| Formula | Space group | System | Method | Remark | Result |
|---|---|---|---|---|---|
| tetragonal P42/nmc phase of ZrO2 with Y (6.25% of cation sites) and Si (3.12% of cation sites), charge-balanced by vacancies on 1.56% of the O sublattice | - | stress-free, one quasi-random Zr29Y2SiO63 cell | HSE06 on r2SCAN+rVV10 geometries | not checked against measurements | calculated band gap (counting any defect levels) 5.73 eV |
| O vacancy near the interface of SiO2 on Si0.5Ge0.5(001) strained to Si | - | 4.5 Å into the amorphous SiO2 from interface 2, at a site bonded to 2 Si | HSE06 | one site in one model; not converged with the cell's size; this method missed its lab check | effective correlation energy U (charge +1) -2.01 eV |
| polar Pca2_1 Hf0.5Zr0.5O2(001) slab between the (110) faces of two molybdenum electrodes shorted together | - | 8 cation planes thick, ordered alloy, bcc Mo strained to fit the film, abrupt single-domain model, polarization counted from cubic fluorite, with 1/2 O removed and 1/2 F added for each outermost cation at its top interface, polarized away from the top interface, at the interface that the polarization points away from | r2SCAN+rVV10 | not checked against measurements | greatest height of the film's O beyond its outermost cations 1.35 Å |
| a 3-atom Co cluster on monolayer MoSe2 | - | lowest form found, unreacted with the surface | PBEsol | the same calculation in r2SCAN+rVV10 missed its lab check; rests on an intact structure that is metastable against reacting with the surface; the flat form isn't level | binding energy per atom against isolated adatoms (positive if bound) 0.41 eV; energy per atom relative to the bulk metal 2.48 eV; binding energy per atom against free atoms (positive if bound) 3.34 eV |
| free-standing Hf0.5Zr0.5O2 slab (parent phase: tetragonal P42/nmc, orientation: (101), cation layers: 5) | - | indexed on a 3.6 × 3.6 × 5.2 Å cell, Hf and Zr in alternate planes, with 4 H2O taken up on each face per 45 Å² cell | r2SCAN+rVV10 | not checked against measurements; it may have no barrier to the lower form; sensitive to the arrangement of H; only metastable | change from the bulk in the spacing between cation layers 1 and 2 (counted from the face with the higher vacuum level) 1.1 %; change from the bulk in the spacing between cation layers 2 and 3 (counted from the face with the higher vacuum level) 0.4 %; change from the bulk in the spacing between cation layers 3 and 4 (counted from the face with the higher vacuum level) 0.4 %; change from the bulk in the spacing between cation layers 4 and 5 (counted from the face with the higher vacuum level) 1.1 % |
| hexagonal Co (cobalt) | P63/mmc, hexagonal | substrate-free layer, 0.74 nm thick, parallel to the (11-20) plane, 6 atomic layers | PBEsol | - | density of states at the Fermi level 0.912 states/(eV atom) |
| isolated Mo adatom on one Pd layer pseudomorphic with W(110) | - | - | r2SCAN+rVV10 | this method missed its lab check on metal adatoms; functionals disagree on its spin; the added element's arrangement is assumed | adsorption energy from the free atom (negative if bound) -2.631 eV |
| H-terminated Si0.5Ge0.5(100)-(2×1) with one H per dimer atom | - | etch step (*Ge)(*GeH)(*Si)SiH + HCl(g) → (*GeH)(*Si)SiHCl + *GeH (HCl breaking the Si-Ge back bond), at the Si that starts bonded to H at 1.49, Si at 2.36, Ge at 2.40 and Ge at 2.45 Å, whose 2.40 Å bond breaks, 1.22 nm² cell | RPBE//r2SCAN+rVV10 | not checked against measurements; one random arrangement of the alloy | adsorption energy before reaction (negative if bound) 0.15 eV; reaction energy (from the separated reactants to the product) 0.38 eV |
| bare Rh(111) surface | - | surface Rh atom (bonded to 9 Rh, and to Si of the adsorbate; level with the adsorbate-free surface's top heavy atom; one of 2 alike) beside reacted SiBr4 (split into BrSi (on Rh) and 3 × Br (on Rh)), coverage 1.01 per nm² | PBEsol ΔSCF on r2SCAN+rVV10 geometries | its lab check passed, but had no case like this; other products may be lower | core-level Rh 3d5/2 binding energy (from the Fermi level, calibrated to one measured line) 306.92 eV; core-level Rh 3d5/2 binding-energy shift (relative to the substrate's own line) -0.30 eV |
| monoclinic hafnium oxide | P21/c, monoclinic | Mg interstitial migration, path: the lowest for long-range travel within one plane, charge +2 | HSE06 | not checked against measurements | migration barrier 2.69 eV |
| amorphous InGaZnO4 (cooled at 3 K/ps) | - | Ga atom (with a share of the trapped electrons; neighbours O at 1.85, 2.04 and 2.09 Å; nearest metal Zn at 2.61 Å; 1.56 Å from the defect) at an O vacancy holding one H (charge -1; as H on metal; the missing O was bonded to 2 Ga and 1 Zn; nearest metals Ga at 1.6 Å, Zn at 1.7 Å, Ga at 2.1 Å, Ga at 3.1 Å and Zn at 3.5 Å) | r²SCAN | not checked against measurements; a learned potential made the glass; it may ionize in a larger cell; metals trap two of the electrons, and in HSE06 such forms are almost never as stable as charge +1; without the cell's charged background, about 0.2 eV higher per unit of positive charge; with the core hole its sign may differ | initial-state Ga 1s binding-energy shift (relative to its element's mean in the defect-free film) -0.02 eV; initial-state Ga 1s binding-energy shift (relative to the same atom without the defect) -0.19 eV |
| the aqueous oxidation of the Si-Ge bond of Si(GeH3)(OH)2-GeH3 (a cluster model of SiGe) by H2O2 | - | 3 further explicit waters, etchant at 1 mol/L, multistep oxidation | DLPNO-CCSD(T)/CBS//B3LYP-D4 plus ωB97M-V/SMD solvation | this method missed its lab check; the change with temperature is unreliable; ωB97M-V's barriers for Ge and SiGe are far above those from measured etch rates | log10 of the Eyring rate per bond in s⁻¹ (80 °C, 1 mol/L of etchant) -3.3 |
| amorphous Al2O3 surface at a coverage of 7.2 OH per nm² | - | Cl atom (bonded to B; accepting an H bond from O; one of 3 alike) of intact adsorbed BCl3, coverage 0.90 per nm² | HSE06 ΔSCF on r2SCAN+rVV10 geometries | not checked against measurements; one small patch, and a learned potential made the glass; the surface is metastable, as it has a lower form; a bond of the surface opens | core-level Cl 2p3/2 binding-energy shift (relative to Cl bonded to B in gaseous BCl3) -2.71 eV |
| substitution of H2O in [GaF(H2O)5]²⁺ by F⁻ to give [GaF2(H2O)4]⁺ in water | - | - | ωB97M-V/SMD//B3LYP-D4 with no outer waters | this method missed its lab check; the method's mean absolute error on like measurements is 8.1 log units | log10 of the binding constant at 25 °C 22.8; standard Gibbs energy of reaction at 25 °C -130.3 kJ/mol |
| hydroxylated anatase TiO2(001), with 4.7 terminal OH per nm² | - | reaction O-TiCl3* + H2O → O-TiCl2(OH)* + HCl (co-reactant's ligand exchange; following O-H* + TiCl4 → O-TiCl3* + HCl; the grafted Ti is bonded to one O and one OH of the surface), 1.28 nm² cell | transition-state theory on rev-vdW-DF2//r2SCAN+rVV10 | r2SCAN+rVV10 missed its lab check on barriers; a higher saddle may lie on the way; the barrier may be largely the molecule's release from another site | log10 of the rate of crossing the barrier in s⁻¹ (from the gas at 1 Torr, per free site, 100 °C) 1.8; log10 of the rate of crossing the barrier in s⁻¹ (from the gas at 1 Torr, per free site, 200 °C) 1.8; log10 of the rate of crossing the barrier in s⁻¹ (from the gas at 1 Torr, per free site, 300 °C) 1.8; log10 of the rate of crossing the barrier in s⁻¹ (from the gas at 1 Torr, per free site, 400 °C) 1.9; log10 of the rate constant of crossing the barrier in s⁻¹ (from the adsorbed state, 100 °C) 2.0; log10 of the rate constant of crossing the barrier in s⁻¹ (from the adsorbed state, 200 °C) 4.2 |
| wurtzite AlN with a V_Al–O_N pair at the 180° (11-20) domain boundary | - | the armchair inversion boundary, charge -2, defect at (0.333, 0.667, 0) and (-0.333, 0.333, 0) of the non-polar parent's cell, one defect per 107 Å² of wall | r2SCAN on r2SCAN+rVV10 geometries | not checked against measurements; uncorrected for its images' field, which can attract the wall | binding energy to the wall (positive if they attract) 0.381 eV; size of its energy difference between the two domains 0.000 eV |
| Ir(CO)3* dissociation into Ir(CO)2* and CO* on the Al/Ir-terminated IrAl(110) surface | - | - | r2SCAN+rVV10//rev-vdW-DF2 | this method puts whole depositions too far uphill | reaction energy (each species adsorbed separately) -0.62 eV |
| monoclinic ZrO2, space group P21/c, with Ti substituted on 6.25% of the cation sublattice | - | stress-free, one quasi-random Zr30Ti2O64 cell | r2SCAN+rVV10 | not checked against measurements | shortest edge of the pseudocubic cell 5.109 Å; middle edge of the pseudocubic cell 5.210 Å; longest edge of the pseudocubic cell 5.283 Å |
| bare (001) surface of C54-TiSi2 | - | Ta atom (in C8H24N4Ta; bonded to 4 N, and to 2 Si of the surface) of reacted Ta(NMe2)5 (split into C8H24N4Ta (on Si and Ti) and C2H6N (on Ti)), coverage 0.64 per nm² | r2SCAN ΔSCF on r2SCAN+rVV10 geometries | not checked against measurements; the thin slab distorts; the surface is metastable, as it has a lower form; other products may be lower; less sure for a transition metal in a compound | core-level Ta 4f7/2 binding-energy shift (relative to Ta bonded to 5 N in gaseous Ta(NMe2)5, after adding the adsorbate-free surface's work function) -1.95 eV; initial-state part of the Ta 4f7/2 shift (relative to Ta bonded to 5 N in gaseous Ta(NMe2)5, after adding the adsorbate-free surface's work function) 0.61 eV; final-state (screening) part of the Ta 4f7/2 shift (relative to Ta bonded to 5 N in gaseous Ta(NMe2)5, after adding the adsorbate-free surface's work function) -2.56 eV |
| Rh–La pair (neutral atoms, isolated) | - | lowest electronic state found, classical scattering by the repulsive part of the potential, Rh striking La at rest, by laboratory energy | scalar-relativistic r2SCAN | not checked against measurements | nuclear stopping cross section (at 174 eV) 420 eV Å²; nuclear stopping cross section (at 522 eV) 867 eV Å²; nuclear stopping cross section (at 1741 eV) 1690 eV Å²; nuclear stopping cross section (at 5222 eV) 2770 eV Å² |
| Si (001) (2×1 phase, H-capped elsewhere) | - | band of the rock of SiH3 bonded to Si (2 modes per cell) at the reacting site after the step Si2H6(g) → Si2H5* + H* (at the two atoms of one dimer (bare Si and bare Ge)), 2.4 nm² cell | r2SCAN+rVV10 | the product may have lower forms | harmonic wavenumber (intensity-weighted mean) 506 cm-1; harmonic wavenumber with D in place of H 381 cm-1 |
| aqueous conversion of [Ce(C2H3O2)2(H2O)6]⁺ (capped square antiprismatic, doublet, ligand bound by 3 carboxyl O) to [Ce(C2H3O2)2(H2O)5]⁺ (tricapped trigonal prismatic, doublet, ligand bound by 4 carboxyl O) | - | balanced by liquid water; ligand, in any protonation state: acetate | LC-ωPBE-D3(BJ)/SMD//B3LYP-D4 with no outer waters | not checked against measurements | standard Gibbs energy change at 25 °C -9.3 kJ/mol |
| NH2/NH-terminated β-Si3N4(0001) (6.0 and 6.0 nm⁻², respectively) | - | reaction N-SiH2I* + NH2 → N-SiHI* + NH3 (hydrogen abstraction by a radical; following N-H* + SiH2I2 → N-SiH2I* + HI; the grafted Si is bonded to one NH of the surface), 1.50 nm² cell | rev-vdW-DF2//r2SCAN+rVV10 | not checked against measurements | activation barrier (from the adsorbed state) -0.03 eV; transition-state energy (relative to the separated reactants) -0.28 eV; reverse barrier (from the adsorbed products) 1.11 eV; overall barrier (largest rise from any state to a later one, desorption included) 0.29 eV |
| gas-phase reaction Cu(acac)(py) → Cu(acac) + pyridine | - | acac: acetylacetonato, py: pyridine | CCSD(T)//PBE0-D3(BJ) | - | bond dissociation enthalpy at 298 K 137.9 kJ/mol |